Computed values

We ran r2SCANh on monoclinic LiAs5O12 (space group Cm, #8) and found that its theoretical band-gap energy is 4.18 eV.

We ran hybrid DFT (HSE06) on orthorhombic PrRbO2 (space group Cmcm, #63) (remark: 4f levels left out) and found that its theoretical band-gap energy is 4.08 eV.